Simulation summary

tetragonal AlZn$_2$O$_4$ in I4/mmm by r²SCAN-L (remark: doubtful: it includes the strain energy of another functional's geometry) => formation energy -1.63 eV atom⁻¹
tetragonal AgBGeO$_4$ in I$\bar{4}$ by MACE-MPA-0+D3(BJ) (machine-learned potential) => formation energy -1.70 eV atom⁻¹